{"compound": "α-PbO2-type GeO₂", "method": "AFQMC on the volume (against r2SCAN)", "correction by AFQMC to the volume [%]": 0.1}
{"compound": "NaBaAlWO₆(112) surface", "space_group": "P4₂/mmc, No. 131", "method": "r2SCAN", "surface energy [J/m²]": 1.00}
{"compound": "ZrB3", "space_group": "P6/mmm", "method": "r2SCAN", "net magnetic moment [μB per atom]": 0.00}
{"compound": "Mg₃RuO₅", "space_group": "Cmcm, No. 63", "method": "r2SCAN", "density [g/cm³]": 4.68, "cohesive energy [eV/atom]": 5.11}
{"compound": "CsInCl3", "space_group": "Fm-3m", "system": "(111) surface", "method": "r2SCAN", "surface energy [J/m²]": 0.10}
{"compound": "KAl₂SbO₆", "space_group": "C2/m, No. 12", "system": "no spin", "method": "r2SCAN", "density [g/cm³]": 3.56, "cohesive energy [eV/atom]": 5.24}
{"compound": "NiAl3Ge3", "space_group": "P-3m1", "method": "r2SCAN", "formation energy [eV per atom]": -0.19}
{"compound": "GaHfF₇", "space_group": "Pca2₁, No. 29", "method": "r2SCAN+rVV10", "calculated least direct gap [eV]": 7.45}
{"compound": "AuCrF₃", "space_group": "P1, No. 1", "method": "r2SCAN+U", "volume [Å³ per atom]": 13.1}
{"compound": "ZrTaCo2", "space_group": "P21/m", "system": "(210) surface, no spin", "method": "PBEsol", "work function [eV]": 4.23}
{"compound": "NdNiSb", "space_group": "F4̄3m, No. 216", "system": "temperature: 300, doping: 20", "method": "r2SCAN", "remark": "4f levels left out", "complexity factor with 10²⁰ electrons per cm³ at 300 K": 7.2, "ratio of the best axis's peak power factor with electrons at 300 K to the worst axis's at that doping": 1.0, "complexity factor with 10²⁰ holes per cm³ at 300 K": 3.2, "ratio of the best axis's peak power factor with holes at 300 K to the worst axis's at that doping": 1.0}
{"compound": "Rh₃Ge₇", "space_group": "Im3̄m, No. 229", "method": "r2SCAN", "bulk modulus [GPa]": 140}
{"compound": "MgTe", "space_group": "P42/mnm", "method": "r2SCAN+rVV10", "density [g/cm³]": 3.63, "energy above competing phases [meV/atom]": 38, "cohesive energy [eV/atom]": 3.15, "expt.": "MgTe (phase not stated): density 3.86 g/cm³, cohesive energy 132 kcal/mol, or 2.86 eV per atom (four-coordinate structure)"}
{"compound": "CoPd(041) surface", "space_group": "Cmcm, No. 63", "method": "r2SCAN", "work function [eV]": 4.71}
{"compound": "MnSi2", "space_group": "Fddd", "method": "r2SCAN+rVV10", "net magnetic moment [μB per atom]": 0.00}
{"compound": "NaAgF₂", "space_group": "P6₃/mmc, No. 194", "method": "GW (G0W0@HSE06)", "calculated band gap [eV]": 5.33}
{"compound": "Sc₃HfPt₄PbBi₃", "space_group": "P4̄3m, No. 215", "method": "r2SCAN", "volume [Å³ per atom]": 22.7}
{"compound": "BiBeRuO5", "space_group": "P-1", "method": "r2SCAN", "volume [Å³ per atom]": 11.3}
{"compound": "MgTaN₂", "space_group": "Cmcm, No. 63", "system": "temperature: 1600", "method": "PET-MAD, by classical dynamics at 300 K", "linear thermal expansion at 300 K in dynamics under a universal potential [10⁻⁶/K]": 10.5}
{"compound": "Pd₂VF₇", "space_group": "P4₂/mnm, No. 136", "method": "r2SCAN+U", "volume [Å³ per atom]": 14.0}
{"compound": "YScO₃", "space_group": "Ibca, No. 73", "method": "HSE06", "calculated band gap [eV]": 5.62, "expt.": "YScO3 (phase not stated): band gap 5.8 eV (film, co-sputtered on Ge)"}
{"compound": "AlTiTaO6", "space_group": "P321", "method": "HSE06", "calculated least direct gap [eV]": 4.56, "calculated band gap with spin-orbit coupling [eV]": 4.50}
{"compound": "Y5Cu6", "space_group": "Cmmm", "method": "r2SCAN", "volume [Å³ per atom]": 20.7}
{"compound": "PdGa₂O₃", "space_group": "P3, No. 143", "method": "r2SCAN", "remark": "the magnetic order is undecided", "largest atomic moment [μB]": 0.43, "magnetisation [T]": 0.07, "size of the spin polarisation at Fermi level [%]": 85, "lead of parallel spins over the best other order [meV per magnetic atom]": 0.0}
{"compound": "CsK₂LiGe₂Si₂", "space_group": "Cmcm, No. 63", "method": "r2SCAN", "net magnetic moment [μB per atom]": 0.00}
{"compound": "Ta₂SbO₇", "space_group": "R3̄, No. 148", "method": "r2SCAN+rVV10", "remark": "the magnetic order is undecided", "net magnetic moment [μB per atom]": 0.09}
{"compound": "Sc₂GeSe₅", "space_group": "C2/c, No. 15", "method": "r2SCAN+rVV10", "density [g/cm³]": 4.81, "energy above competing phases [meV/atom]": 138, "cohesive energy [eV/atom]": 4.46}
{"compound": "Sc₂Mn₅", "space_group": "C2, No. 5", "method": "r2SCAN", "density [g/cm³]": 5.16, "energy above competing phases [meV/atom]": 13, "cohesive energy [eV/atom]": 3.57, "states at Fermi level [per eV per atom]": 0.66}
{"compound": "CoNi₂Zn₂P₂S₂", "space_group": "Amm2, No. 38", "method": "r2SCAN+rVV10", "density [g/cm³]": 5.17, "energy above competing phases [meV/atom]": 96, "cohesive energy [eV/atom]": 4.12, "states at Fermi level [per eV per atom]": 0.32}
{"compound": "BiRuTaO7", "space_group": "P1", "method": "r2SCAN+rVV10", "remark": "the magnetic order is undecided", "net magnetic moment [μB per atom]": 0.03}
{"compound": "Hf₆Ge", "space_group": "P1, No. 1", "method": "r2SCAN", "formation energy [eV per atom]": -0.25}
{"compound": "Li₂Pd₂H", "space_group": "Cmce, No. 64", "method": "PBEsol", "net magnetic moment [μB per atom]": 0.00}